With r2SCAN+U+rVV10, we obtain for tetragonal cesium manganese chloride CsMn₄Cl₉ (#88) a separation of the two highest valence bands in the VBM spin channel of 0.00 eV.
With DFT-r2SCAN, we obtain for monoclinic Sc₂Zn₃In₃ intermetallic (#6) a wavelength of the reflectance dip of 420 nm and a minimum reflectance of the dip of 51 %.